First-principles data

Cs₂RbAg₃Sb₂ (cesium rubidium silver antimonide) (R-3m, no. 166) by HSE → computed smallest valence-to-conduction band separation at the same k-point 2.04 eV
Li₃NbSe₄ (lithium niobium selenide) (P-43m, no. 215) by HSE → computed smallest valence-to-conduction band separation at the same k-point 3.45 eV, ρ 2.88 g/cm^3, energy above the lowest-energy combination of other phases 28 meV atom⁻¹
BLi₂S₄Y (I-42m, no. 121) by HSE → computed smallest valence-to-conduction band separation at the same k-point 2.43 eV
lithium molybdenum selenide (Pcca, no. 54) by HSE → computed smallest valence-to-conduction band separation at the same k-point 0.53 eV
HScSe (P-6m2, no. 187) by HSE → computed smallest valence-to-conduction band separation at the same k-point 1.47 eV
CsCuF₃ (cesium copper fluoride) (Cmcm, no. 63) by r²SCAN → computed smallest valence-to-conduction band separation at the same k-point 0.92 eV
CuCdPS4 (I-4) by HSE → computed smallest valence-to-conduction band separation at the same k-point 3.42 eV
Ga3IrSe3 (R3m) by HSE → computed smallest valence-to-conduction band separation at the same k-point 1.94 eV
ZnNiO2 (P4/mmm) by HSE → computed smallest valence-to-conduction band separation at the same k-point 3.23 eV
KInMo₂O₈ (potassium indium molybdenum oxide) (R-3, no. 148) by HSE → computed smallest valence-to-conduction band separation at the same k-point 5.41 eV
boron fluoride oxide (Cmc2₁, no. 36) by HSE → computed smallest valence-to-conduction band separation at the same k-point 9.05 eV
BaBeO₆Si₂ (P2₁, no. 4) by HSE → computed smallest valence-to-conduction band separation at the same k-point 7.22 eV
Hg3Te2I2 (Pmmn), no spin by r²SCAN+rVV10 → computed smallest valence-to-conduction band separation at the same k-point 1.52 eV; vs observed: Hg3Te2I2 (monoclinic, C2/c): band gap 2.1 eV
Pb₂CdF₆ (lead cadmium fluoride) (P-3m1, no. 164) by HSE → computed smallest valence-to-conduction band separation at the same k-point 5.56 eV
AcNbO₄ (actinium niobium oxide) (I4₁/a, no. 88) by HSE → computed smallest valence-to-conduction band separation at the same k-point 6.07 eV
LiBaInAs₂ (lithium barium indium arsenide) (I-4m2, no. 119) by HSE → computed smallest valence-to-conduction band separation at the same k-point 0.95 eV
YAuTe₂ (yttrium gold telluride) (P-3m1, no. 164) by HSE → computed smallest valence-to-conduction band separation at the same k-point 1.19 eV
K₂TlBiCl₆ (potassium thallium bismuth chloride) (P2₁/c, no. 14) by HSE → computed smallest valence-to-conduction band separation at the same k-point 3.67 eV
Au₃Cr₂F₁₂ (gold chromium fluoride) (P-31m, no. 162) by r²SCAN+U → computed smallest valence-to-conduction band separation at the same k-point 1.65 eV
MgAl₂Se₄ (magnesium aluminum selenide) (Fd-3m, no. 227) by HSE → computed smallest valence-to-conduction band separation at the same k-point 2.66 eV
BaPtC₂ (barium platinum carbide) (P4/mmm, no. 123) by HSE → computed smallest valence-to-conduction band separation at the same k-point 0.43 eV
lutetium oxide hydroxide (Pmn2₁, no. 31) by HSE → computed smallest valence-to-conduction band separation at the same k-point 5.58 eV, ρ 8.42 g/cm^3, energy above the lowest-energy combination of other phases 41 meV atom⁻¹
Ba₂O₆PoTi (Fm-3m, no. 225) by HSE → computed smallest valence-to-conduction band separation at the same k-point 3.35 eV, ρ 7.12 g/cm^3, energy above the lowest-energy combination of other phases 29 meV atom⁻¹
KNiAsO4 (R-3) by r²SCAN → computed smallest valence-to-conduction band separation at the same k-point 3.21 eV